First-principles data

According to r²SCAN+D3(BJ), NbSn2Te2S2Se2 (Cm) has a near-Fermi-level density of states (DOS, window half-width ≈ 0.4 eV) of 0.295 states/eV per atom and a mixing enthalpy with respect to C2/m NbSn₂S₄Se₂ and C2/m NbSn₂Te₄Se₂ of 2.539 meV/atom.